Calculated properties

| formula | space group | method | G [GPa] | elastic modulus (E) [GPa] | Poisson's ratio | density [g/cm3] | bulk modulus of elasticity [GPa] | universal anisotropy index A^U |
|---|---|---|---|---|---|---|---|---|
| Y2Ir3PtSi4 | P-4m2 | r2SCAN | 73.7 | 196 | 0.33 | 10.6 | 188 | 0.04 |